## fluorinated (-111) facet of m-HfO₂ carrying 18.3 F per square nanometre, reaction Hf(py)* + pyridine(g) → Hf(py)2* (py = pyridine) at a top Hf atom (originally bonded to already come out onto the surface, 6.3 Å from its site, and has 6 F), in a rebuilt form of the surface, 1.31 nm² cell
rev-vdW-DF2//r²SCAN+rVV10 results
remark: not checked against measurements; crowded by its periodic images; the surface has many rebuilt forms, and lower ones may exist; the surface is metastable, as it has a lower form
ligand uptake energy (negative = exothermic): -1.67 eV